production of CH3⁻ plus CF3O by dissociative attachment of a free electron to vapor-phase CF3OCH3, parent molecule: methyl trifluoromethyl ether by ωB97M-V//ωB97X-D3(BJ) (remark: not checked against measurements) -> E_th (thermochemical, 0 K) 4.06 eV
a-InGaZnO4 model prepared by cooling at 270 K/ps, O atom (bonded to 1 In, 1 Ga and 2 Zn at 1.87 to 2.20 Å), melt-quench model no. 1, without defects by LAK on r2SCAN geometries (remark: such values missed their lab check; a learned potential made the glass) -> electric quadrupole coupling constant C_Q of the O-17 nucleus -2.03 MHz
6-atom molybdenum cluster supported on β-Si3N4(10-10) bearing 4.5 NH2 and 4.5 NH per square nanometre, lowest-energy geometry found, no chemical reaction with the support by r2SCAN+rVV10 (remark: this method missed its lab check; may include a change of the surface itself; rests on an intact structure that is metastable against reacting with the surface) -> E_b/n relative to isolated adatoms (positive = attractive) 2.63 eV, energy to remove one atom from the cluster as an isolated adatom 3.87 eV, reaction energy for dissociation into adsorbed fragments of 4 and 2 atoms 4.51 eV, reaction energy for dissociation into adsorbed fragments of 3 and 3 atoms 5.72 eV
gas-phase reaction InCpCl2 → InCpCl + Cl by a collision-limit estimate on CCSD(T)//PBE0-D3(BJ) (remark: not checked against measurements) -> upper-limit estimate of log10(k_∞ / s⁻¹) at T = 200 °C -21.7, upper-limit estimate of log10(k_∞ / s⁻¹) at T = 300 °C -14.9, upper-limit estimate of log10(k_∞ / s⁻¹) at T = 400 °C -10.1
gas-phase dissociative electron attachment e⁻ + IrCp(CO)(py) → Ir(CO)(py) + Cp⁻, py: pyridine by r2SCAN-D4//ωB97X-D3(BJ) (remark: not checked against measurements) -> E_th (thermochemical, 0 K) 1.36 eV
hexagonal Rh3LaSi2 [P6/mmm, #191], cell and coordinates from the r²SCAN meta-GGA by HSE06 + Boltzmann transport with a constant relaxation time (remark: the same calculation in r2SCAN missed its lab check on Hall coefficients for a constant mean free path; so anisotropic that a polycrystal's value can lie far from the mean) -> initial slope dρ_H/dB of the ordinary Hall resistivity for B ∥ a at 295 K (negative if electron-like) -0.761 ×10⁻¹⁰ m³/C, low-field ordinary Hall coefficient R_H at 295 K for B ∥ c -7.98 ×10⁻¹⁰ m³/C, ordinary R_H at 295 K (low-field limit, directional average, negative if electron-like) -3.17 ×10⁻¹⁰ m³/C
F2 adsorbed on Si(100)-(2×1), with one Cl on each dimer atom, coverage 0.85 per nm², intact by r2SCAN+rVV10 (remark: at best metastable, as a reacted form is lower in r2SCAN+rVV10) -> net atoms-in-molecules (Bader) charge on the adsorbate -0.06 e, vacuum-level change caused by the adsorbate 0.08 eV
amorphous In-Zn-O with In:Zn = 1:1, In atom (bonded to 5 O and 1 H; to 6 O without the defect; 1.95 Å from the defect) at an O vacancy holding one H (charge -1; as H on metal; the missing O was bonded to 3 In and 1 Zn; nearest metals In at 1.7 Å, In at 2.3 Å, In at 2.5 Å, In at 2.5 Å and Zn at 3.5 Å) by HSE06 on r2SCAN geometries (remark: such values missed their lab check, which had only other elements; a learned potential made the glass; it may ionize in a larger cell; metals trap two of the electrons, and in HSE06 such forms are almost never as stable as charge +1) -> ¹¹⁵In quadrupole coupling C_Q (eQV_zz/h) 116 MHz
a-HfO2 with a surface OH coverage of 6.7 per nm², reaction O-H* + HfCpCl3 → O-HfCl3* + CpH (HfCpCl3 = trichloro(cyclopentadienyl)hafnium) at a full inhibitor layer of bis(dimethylamino)dimethylsilane (bound by SiMe2(NMe2)2 + H* → SiC4H12N* + C2H7N; 1.7 per nm²), less one molecule per cell,, 1.19 nm² supercell, gas pressure 10 Pa by transition-state theory on ωB97M-V//r2SCAN+rVV10 (remark: not checked against measurements; includes a rearrangement of the surface; one patch of a glass that a learned potential made; other bonds change too; with estimated vibrations) -> E_a,des of the gaseous product at 250 °C (Arrhenius) 0.82 eV, 250 °C desorption rate constant of the gaseous product, as log10(k/s⁻¹) 8.8
theta-aluminum oxide, H_i-H_i pair, ground-state configuration in each charge state by HSE06 (remark: the pair may not be bound; not checked against measurements) -> (0/2-) CTL above the VBM 5.07 eV, rate of change with pressure of E_T − E_V for the (0/-2) level 15 meV/GPa, shift per unit pressure of the (0/-2) trap depth measured from the conduction band edge, E_C − E_T 31 meV/GPa
fully strained In0.5Al0.5As epilayer on In0.5Ga0.5As(001), Al atom (bonded to 4 As at 2.48 Å; 6.6 Å into the In0.5Al0.5As from the interface) in a stack by HSE06 ΔSCF (remark: atoms' shifts narrowly missed their lab check; one small model of the interface; the alloy is an ordered stand-in; the frozen core made Al's shifts 12% off in test molecules) -> ΔBE(Al 2p) vs. the In0.5Al0.5As interior mean 0.00 eV
uncovered (111) face of rhodium, C atom (bonded to O and Co, and to Rh of the surface; one of 2 alike) of intact adsorbed CoCp(CO)2, coverage 1.01 × 10¹⁴ cm⁻² by r2SCAN ΔSCF on r2SCAN+rVV10 geometries (remark: its lab check passed, but had no case like this; at best metastable, as a reacted form is lower) -> Fermi-referenced C 1s XPS binding energy calibrated to a single measured peak 285.61 eV
gas-phase reaction ZrCl(NMe2)3 → Zr(NMe2)3 + Cl by a collision-limit estimate on CCSD(T)//PBE0-D3(BJ) (remark: not checked against measurements) -> upper-limit estimate of log10(k_∞ / s⁻¹) at T = 200 °C -40.6, upper-limit estimate of log10(k_∞ / s⁻¹) at T = 300 °C -30.5, upper-limit estimate of log10(k_∞ / s⁻¹) at T = 400 °C -23.4
an O vacancy holding two H in amorphous Ga-Zn oxide (Ga:Zn = 5:1), Fermi level at the conduction band minimum, against ½O2 and ½H2 by DD-PBE0 (remark: a learned potential made the glass; not checked against measurements) -> formation energy standard deviation among defect sites, charge +2 0.63 eV, formation energy standard deviation among defect sites, charge 0 0.66 eV
h-zirconium ruthenium phosphide, cell and coordinates from the r²SCAN meta-GGA by LAK -> resistivity–mean free path product for transport along a, constant-λ approximation 31.4 ×10⁻¹⁶ Ω m², resistivity–mean free path product for transport along c, constant-λ approximation 7.81 ×10⁻¹⁶ Ω m², resistivity × mean free path (constant MFP, based on direction-averaged conductivity) 15.7 ×10⁻¹⁶ Ω m²
a-MoO3 with 4.1 OH/nm² (Mo native oxide model), reaction Hf(NMe2)4 → Hf(NMe2)3* + NMe2* (Hf(NMe2)4 = tetrakis(dimethylamido)hafnium) at a full inhibitor layer of aniline (bound by aniline + OH* → C6H6N* + H2O; 2.7 per nm²), supercell area of 1.46 nm² by rev-vdW-DF2//r2SCAN+rVV10 (remark: not checked against measurements; one patch of a glass that a learned potential made) -> reaction energy from the separated reactants to the adsorbed products -1.37 eV